According to PBEsol on rescaled r²SCAN geometries, a free-standing (101) nanofilm (thickness 1.19 nm) of moly disilicide (space group I4/mmm, no. 139) (12 atomic planes, both sides ending in Si 0.99 Å above the adjacent Mo plane as cut, ordered N overlayer adsorbed on the upper side at 7.4 atoms nm⁻², current in the [1-1-1] direction at 300 K) (remark: not checked against measurements; partly reconstructed from the ideal cut) has a width-normalized ballistic conductance at ΔE_F = -0.2 eV of 5.28 G₀/nm, a width-normalized ballistic conductance at ΔE_F = -0.1 eV of 4.81 G₀/nm, a width-normalized ballistic conductance at ΔE_F = +0.1 eV of 4.25 G₀/nm and a width-normalized ballistic conductance at ΔE_F = +0.2 eV of 3.43 G₀/nm. At the PBEsol on rescaled r²SCAN geometries level, a free-standing (110) nanofilm (thickness 1.46 nm) of platinum dialuminide (space group Fm-3m, no. 225) (conduction along [1-10] at 300 K, 7 atomic planes thick) (remark: not checked against measurements) shows a width-normalized ballistic conductance at ΔE_F = -0.2 eV of 12.1 G₀/nm, a width-normalized ballistic conductance at ΔE_F = -0.1 eV of 12.9 G₀/nm, a width-normalized ballistic conductance at ΔE_F = +0.1 eV of 13.1 G₀/nm and a width-normalized ballistic conductance at ΔE_F = +0.2 eV of 13.5 G₀/nm. At the PBEsol on rescaled r²SCAN geometries level, a free-standing (10-10) nanofilm (thickness 1.19 nm) of rhenium (space group P6_3/mmc, no. 194) (thickness 10 atomic layers, two Re-terminated surfaces, each cut 0.80 Å above the underlying layer, T = 300 K, I ∥ [0001]) (remark: not checked against measurements) shows a width-normalized ballistic conductance at ΔE_F = -0.2 eV of 17.5 G₀/nm, a width-normalized ballistic conductance at ΔE_F = -0.1 eV of 17.5 G₀/nm, a width-normalized ballistic conductance at ΔE_F = +0.1 eV of 15.9 G₀/nm and a width-normalized ballistic conductance at ΔE_F = +0.2 eV of 16.0 G₀/nm. According to RPBE on rescaled r²SCAN geometries, a free-standing (0001) nanofilm (thickness 2.99 nm) of Al3Cu2 (space group P-3m1, no. 164) (30-atomic-layer slab, both surfaces Al-terminated, unrelaxed spacing of 0.95 Å to the subsurface Cu layer, T = 300 K, transport along [11-20]) (remark: not checked against measurements; run without spin, though it may be magnetic) has a width-normalised Sharvin conductance G_Sh/W of 24.1 G₀/nm, a ballistic conductance per unit cross-sectional area of 0.611 ×10¹⁵ S/m², a ballistic conductance per area normalized to the bulk value of 1.01 and a σ/σ_bulk (same constant τ) of 0.813.